| compound | space group | functional | remark | result |
|---|---|---|---|---|
| tetragonal NiZnZr$_{2}$ | No. 123 | r2SCAN | - | C11 166 GPa; C12 100 GPa; C13 102 GPa; C33 151 GPa; C44 46.8 GPa; C66 50.5 GPa |
| C8H16CuN8Ni | P-1 | r²SCAN+rVV10 | - | C45 1.5 GPa; C46 -0.2 GPa; C56 -1.3 GPa |
| rhombohedral HfO$_{3}$Zn | No. 167 | r2SCAN | - | C11 371 GPa; C12 187 GPa; C13 135 GPa; C33 242 GPa; C44 93.4 GPa; C14 -11.9 GPa |
| monoclinic AlAu$_{3}$Ca$_{2}$ | No. 8 | r2SCAN | - | C46 6.0 GPa |
| cubic F$_{6}$Fr$_{2}$NaRh | No. 225 | r2SCAN | - | C11 56.8 GPa; C12 33.1 GPa; C44 24.3 GPa |
| LiCa3Si2N5 | C2/c | r2SCAN | - | C11 215 GPa; C12 92.7 GPa; C13 26.9 GPa; C22 271 GPa; C23 67.7 GPa; C33 210 GPa |
| tetragonal CuIrZn$_{2}$ | No. 123 | r2SCAN | - | C11 254 GPa; C12 138 GPa; C13 160 GPa; C33 233 GPa; C44 107 GPa; C66 97.3 GPa |
| CsAlBr4 | Pnma | r²SCAN+rVV10 | elastically unstable | C44 3.7 GPa; C55 7.3 GPa; C66 -0.5 GPa |
| tetragonal LaMg$_{5}$Y$_{4}$ | No. 123 | r2SCAN | - | C11 51.9 GPa; C12 33.5 GPa; C13 36.5 GPa; C33 51.8 GPa; C44 40.0 GPa; C66 41.7 GPa |
| orthorhombic Fe$_{4}$P$_{4}$Sc$_{3}$ | No. 71 | r2SCAN | - | C11 226 GPa; C12 110 GPa; C13 92.3 GPa; C22 120 GPa; C23 35.4 GPa; C33 272 GPa |
| orthorhombic HfSi$_{2}$Zr | No. 26 | r2SCAN | - | C11 260 GPa; C12 79.4 GPa; C13 116 GPa; C22 323 GPa; C23 82.3 GPa; C33 251 GPa |
| MgCuSi2O6 | C2/c | r2SCAN | elastically unstable | C46 30.1 GPa |